[r2SCAN] Ti5Si3O in P63/mcm: density = 4.64 g/cm³, energy above competing phases = -54 meV/atom, cohesive energy = 5.79 eV/atom, states at Fermi level = 0.53 per eV per atom
[r²SCAN+rVV10] Ca₃Cd₂As₂S₂ in #166: density = 4.38 g/cm³, energy above competing phases = 38 meV/atom, cohesive energy = 3.88 eV/atom
[r2SCAN] La₄Ti₃O₁₂ in #147: density = 6.18 g/cm³, energy above competing phases = 41 meV/atom, cohesive energy = 6.98 eV/atom
[r2SCAN] YCo₂Ga in #225: density = 7.43 g/cm³, cohesive energy = 4.23 eV/atom, states at Fermi level = 0.592 per eV per atom
[r2SCAN] Ba₂GeSi₃ in #62: density = 4.02 g/cm³, energy above competing phases = 7 meV/atom, cohesive energy = 4.15 eV/atom
[r2SCAN] CoGaB in Cmmm: density = 7.19 g/cm³, cohesive energy = 4.71 eV/atom, states at Fermi level = 0.349 per eV per atom
[r2SCAN] ScZr2VN4 in I4/mmm: density = 6.13 g/cm³, energy above competing phases = 35 meV/atom, cohesive energy = 6.75 eV/atom, states at Fermi level = 0.17 per eV per atom
[r2SCAN] Sm₂YAu₃Sb₄ in #166: density = 9.12 g/cm³, energy above competing phases = 200 meV/atom, states at Fermi level = 0.41 per eV per atom
[r2SCAN] Li₂CuSiS₄ in #31: density = 2.55 g/cm³, energy above competing phases = 69 meV/atom, cohesive energy = 3.86 eV/atom
[r²SCAN+rVV10] Ta₁₁W₅Sn in #129, no spin: density = 16.79 g/cm³, cohesive energy = 8.11 eV/atom, states at Fermi level = 0.94 per eV per atom
[r2SCAN] Cu₉Al in #57: density = 8.43 g/cm³, energy above competing phases = 64 meV/atom, cohesive energy = 3.88 eV/atom, states at Fermi level = 0.29 per eV per atom
[optB86b-vdW] RbK₃Cu₄Se₄ in #164: density = 4.38 g/cm³, energy above competing phases = 6 meV/atom
[r2SCAN] NaSiBO4 in I-4: density = 2.79 g/cm³, energy above competing phases = 7 meV/atom, cohesive energy = 6.05 eV/atom
[r2SCAN] Cu₁₇AlP₉ in #119: density = 6.25 g/cm³, energy above competing phases = 20 meV/atom, cohesive energy = 3.86 eV/atom, states at Fermi level = 0.37 per eV per atom
[r2SCAN] In4AlN5 in C2221: density = 6.41 g/cm³, energy above competing phases = 43 meV/atom, cohesive energy = 4.08 eV/atom
[r2SCAN] PbBiVO5 in P-1: density = 7.03 g/cm³, energy above competing phases = -9 meV/atom, cohesive energy = 4.94 eV/atom
[r2SCAN] Co₅Ni₄Al₁₁ in #166: density = 5.54 g/cm³, energy above competing phases = 5 meV/atom, cohesive energy = 4.67 eV/atom, states at Fermi level = 0.21 per eV per atom
[r²SCAN+rVV10] GeTe in #186: density = 4.45 g/cm³, energy above competing phases = 156 meV/atom, cohesive energy = 3.18 eV/atom [lab value: GeTe (R3m): density = 6.14 g/cm³, cohesive energy = 589 kJ/mol (heats of formation)]
[r²SCAN+rVV10] NaMg₂GaTe₄ in #82: density = 4.03 g/cm³, energy above competing phases = 59 meV/atom, cohesive energy = 3.04 eV/atom
[r2SCAN] Li3AgIn4S8 in P-4: density = 3.76 g/cm³, energy above competing phases = 2 meV/atom, cohesive energy = 3.55 eV/atom
[r2SCAN] CsNb₁₆V₉Cr₁₂Si₆Bi₂ in #187: density = 7.29 g/cm³, energy above competing phases = 109 meV/atom, cohesive energy = 4.99 eV/atom, states at Fermi level = 0.55 per eV per atom
[r2SCAN] K2Li6CeO6 in R-3: density = 2.87 g/cm³, energy above competing phases = 76 meV/atom, cohesive energy = 4.32 eV/atom
[r²SCAN+rVV10] La₃GaN in #221: density = 6.45 g/cm³, energy above competing phases = -35 meV/atom, cohesive energy = 5.08 eV/atom, states at Fermi level = 0.44 per eV per atom
[r²SCAN+rVV10] SrSnF₄ in #54: density = 5.00 g/cm³, cohesive energy = 4.86 eV/atom